Calculated properties

| Formula | Space group | System | Functional | Remark | Result |
|---|---|---|---|---|---|
| single tungsten adatom on the clean tantalum-terminated (0001) surface of θ-TaN | - | non-reacted adsorption configuration | RPBE | the same calculation in r2SCAN+rVV10 missed its lab check | Eb = E_slab + E_atom − E_slab+atom 5.99 eV |
| InSb (indium antimonide) | F-43m, no. 216 | [110] tensile deformation with full transverse and shear relaxation | RPBE | - | true stress at 1% elongation 0.50 GPa; true stress at 2.5% elongation 1.18 GPa; true stress at 5% elongation 2.21 GPa; true stress at 7.5% elongation 3.10 GPa; true stress at 10% elongation 3.85 GPa; true stress at 12.5% elongation 4.48 GPa |
| amorphous phase of In-Ga-Zn-O with 1:1:4 cation stoichiometry | - | In atom (bonded to 5 O at 2.08 to 2.37 Å), undefected host, quenched structure no. 4 | r²SCAN | such values missed their lab check, which had only other elements; a learned potential made the glass | quadrupole coupling constant C_Q of ¹¹⁵In -235 MHz; η (EFG) 0.38 |
| SiH2CH3 adsorbed on CoSi2(110) exposing both Co and Si atoms | - | - | r²SCAN+rVV10//rev-vdW-DF2 | the same calculation in rev-vdW-DF2 missed its lab check | E_f [CH4(g)/SiH4(g)/H2(g) reference] -1.08 eV |